Simulation summary

| Compound | Space group | Case | Functional | Result |
|---|---|---|---|---|
| Al2NP | No. 160 | - | r²SCAN | lowest zone-center optical phonon frequency (negative if imaginary) 161.4 cm-1 |
| In3Ga3N2As4 | No. 6 | - | MACE-MPA-0 (machine-learned potential) | lowest zone-center optical phonon frequency (negative if imaginary) 46.71 cm-1 |
| NbSSe | - | free-standing 2D crystal | LDA | lowest zone-center optical phonon frequency (negative if imaginary) 162.6 cm-1 |
| TaTiAl6 | No. 187 | - | PET-MAD-S 1.6 (machine-learned potential) | lowest zone-center optical phonon frequency (negative if imaginary) 65.35 cm-1 |
| ordered Mg0.5Zn0.5O | No. 12 | +3% uniaxial strain along [010], other dimensions held | PBEsol | lowest zone-center optical phonon frequency (negative if imaginary) 115.0 cm-1; average electronic part of the relative permittivity 4.351; n∞ (orientational average) 2.086 |
| Sc2InN3 | No. 71 | - | MACE-MPA-0 (machine-learned potential) | lowest zone-center optical phonon frequency (negative if imaginary) 130.9 cm-1 |
| W3PtS2Se6 | No. 156 | - | GFN1-xTB (tight binding) | lowest zone-center optical phonon frequency (negative if imaginary) -38.44 cm-1 |
| LaHfNO2 | No. 51 | - | SevenNet-l3i5 (machine-learned potential) | lowest zone-center optical phonon frequency (negative if imaginary) -207.8 cm-1 |
| LaScAl2O6 | No. 125 | - | MACE-MPA-0 (machine-learned potential) | lowest zone-center optical phonon frequency (negative if imaginary) -251.8 cm-1 |
| hexagonal close-packed Rh | - | - | MACE-MPA-0 (machine-learned potential) | lowest zone-center optical phonon frequency (negative if imaginary) 125.2 cm-1 |
| ordered In0.5Al0.5Sb | No. 156 | - | PET-OMAD-S (machine-learned potential) | lowest zone-center optical phonon frequency (negative if imaginary) 39.75 cm-1 |
| MgCdS2 | P3m1 | -3% uniaxial strain along [11-20] | PBEsol | lowest zone-center optical phonon frequency (negative if imaginary) 56.42 cm-1; average electronic part of the relative permittivity 5.037; n∞ (orientational average) 2.244 |